SnS2 (I41/amd), Ge substituting for S, 1 in 16 by r²SCAN (remark: doubtful: the moment doesn't fit the electron count, so bands are partly filled on this k-mesh) => net spin magnetisation per cell 0.667 Bohr magnetons, maximum spin magnetic moment on a single atom 0.218 Bohr magnetons
chalcopyrite CdSiP2, Cd-site Se, 1 in 10 by r2SCAN+rVV10 => calculated widest band gap in the vicinity of the Fermi level 1.379 eV, calculated ε(lowest unoccupied) − ε(highest occupied) 1.379 eV [experiment: undoped CdSiP2 (chalcopyrite, I-42d): band gap 2.1 eV (77 K, pseudodirect)]